Simulation summary

Pu2O3 [P-3m1] by DFT-HSE06 → net magnetization 2.0 μB/atom
CaCoPt2Ga4 [R-3m] by MS-B86bl → net magnetization 0.1 μB/atom
Gd3Pt2AuIn3 [P-62m], on the lattice of La3Pt2AuIn3 by DFT (LDA) → net magnetization 2.4 μB/atom
CrCu3Al2 [Cmmm] by DFT-PBEsol → net magnetization 0.6 μB/atom
Pd3Ni13 [P-6m2], at 5 GPa by DFT-PBEsol → net magnetization 0.6 μB/atom
U2NBiS2 [P-4m2] by DFT-r2SCAN → net magnetization 0.9 μB/atom
CoPt4 [R-3m], spins parallel by PBEsol+SOC → net magnetization 0.5 μB/atom
Co3PtCu4 [P2/m] by DFT-r2SCAN → net magnetization 0.7 μB/atom
TlCdCrF6 [P312] by sX-LDA → net magnetization 0.3 μB/atom
NbCrPt14 [P-1] by DFT-r2SCAN → net magnetization 0.2 μB/atom
Ru3CoCu6Al2 [Cm], +4.5% uniaxial strain along [010], other dimensions held by DFT-r2SCAN → net magnetization 0.2 μB/atom
IrTl2SbO8 [Cmmm] by DFT-PBEsol → net magnetization 0.1 μB/atom
Sc3Co2Zn [P4/mmm], spins ferromagnetic by AM05 → net magnetization 0.0 μB/atom
Y2Co5As2 [P4/mmm], on the lattice of Y2Co5P2 by HSEsol → net magnetization 0.6 μB/atom
Fe2ScO [I4_1/amd], on the lattice of Fe2InO by DFT-PBEsol → net magnetization 0.0 μB/atom
FeRh2S4 [P-1] by DFT-r2SCAN → net magnetization 0.0 μB/atom
Mg2MnWO6 [P2_1/c], spins ferromagnetic by DFT-PBEsol → net magnetization 0.5 μB/atom
GaMnIr2 [P4/mmm], spins parallel by OFR2 → net magnetization 1.0 μB/atom
LuVPO [Pmma], +2% biaxial strain in the (100) plane by BEEF-vdW → net magnetization 0.0 μB/atom
Ag2RuBr6 [R-3] by revTPSS → net magnetization 0.2 μB/atom
EuAg2Ga2 [I4/mmm] by DFT-r2SCAN → net magnetization 1.4 μB/atom
FeNi2Ga [P4/mmm], at 5 GPa by DFT-r2SCAN → net magnetization 1.0 μB/atom [observed: FeNi2Ga (orthorhombic martensite) at ambient pressure: saturation moment per atom 0.792 μB (5 K)]
Mn2C [I4/mcm] by PBEsol+SOC → net magnetization 0.2 μB/atom
Sc4ZrFe5 [P4/mmm] by r²SCAN+rVV10 → net magnetization 0.7 μB/atom